Simulation summary

monoclinic HfO2 (space group P2_1/c, #14), Cr at the Hf position (Cr_Hf), total magnetic moment 2 μB for q = 0 and 3 μB for q = -1
functional: HSE06
remark: such values missed their lab check
emission FWHM at 0 K for electron capture in charge state 0: 0.62 eV

adsorbed IrO on Ir(111) with preadsorbed O at 7.8 atoms/nm², 1.03 nm² surface supercell
functional: r²SCAN+rVV10//rev-vdW-DF2
remark: the same calculation in rev-vdW-DF2 missed its lab check on clean surfaces
formation energy E_f with respect to solid iridium and gaseous H2O and H2: 2.59 eV
adsorption energy difference from the bare surface (positive if weaker): 1.24 eV

alpha-quartz O2Si (space group P3_221, #154), Ga–N defect pair (Ga_Si–N_O), charge 0, spin 1, about C1 symmetry, nucleus: Si with 3 O at 1.59 Å and 1 N at 1.77 Å, 1.77 Å from the atom with the most spin
functional: HSE06
remark: the isotropic part lacks core polarization
²⁹Si A-tensor principal component of least magnitude: 24.9 MHz
²⁹Si A-tensor principal component of second-largest magnitude: 27.3 MHz
silicon-29 hyperfine interaction along the principal axis of strongest coupling: 27.4 MHz

interstitial F in amorphous In-Ga-Zn-O with an In:Ga:Zn atomic ratio of 4:2:3, q = -1, fluoride, d(F–In) = 2.09 Å, 2.09 Å
functional: r²SCAN
remark: a learned potential made the glass
highest harmonic vibrational frequency of the defect atoms (host fixed): 495 cm-1
atoms-in-molecules (AIM) charge on that fluorine atom: -0.78 e

S segregant at the O-terminated Rh(111)/SiO2(0001) coincidence interface (SiO2 as α-quartz), 0.81 nm² of interface per solute atom, surface cell ratio 13:4, relative rotation 13.9°, residual SiO2 strain -1.5% / -1.5%
functional: r²SCAN
remark: this method missed its lab check; an idealized interface, with no sites tried inside the SiO2; the host has moments that may be an artifact; the fracture surfaces are metastable; the bare oxygen-rich face may have a lower form
Rice-Wang change in work of separation per solute atom, solute on the Rh fracture surface (negative if embrittling): -3.01 eV
segregation-induced change in ideal work of fracture per unit area, solute ending up on the Rh fracture surface: -0.59 J/m2

m-ZrO2 (space group P21/c) with substitutional Al at 6.25% and Ge at 3.12% of cation sites plus charge-compensating vacancies at 1.56% of O sites, σ = 0, single SQS configuration, Zr29Al2GeO63
functional: HSE06
remark: not checked against measurements
computed E_g (counting any defect levels): 5.2 eV

gaseous HfCl4(py), name: tetrachloro(pyridine)hafnium
functional: binary-encounter-Bethe (BEB) theory on Hartree-Fock orbitals with an ωB97M-V threshold
remark: not checked against measurements; Hartree-Fock's electronic state may differ from DFT's
Maxwellian electron-impact ionization rate coefficient at T_e = 2 eV: 4e-16 m³/s
Maxwellian electron-impact ionization rate coefficient at T_e = 3 eV: 4.1e-15 m³/s
Maxwellian electron-impact ionization rate coefficient at T_e = 5 eV: 3.1e-14 m³/s
Maxwellian electron-impact ionization rate coefficient at T_e = 10 eV: 1.7e-13 m³/s

a-InGaZnO4 (cooling rate 3 K/ps), In atom (bonded to 6 O at 2.05 to 2.25 Å), pristine structure from quench run 4
functional: r²SCAN
remark: such values missed their lab check, which had only other elements; a learned potential made the glass
C_Q (e²qQ/h) of ¹¹⁵In: 168 MHz
electric field gradient asymmetry parameter: 0.57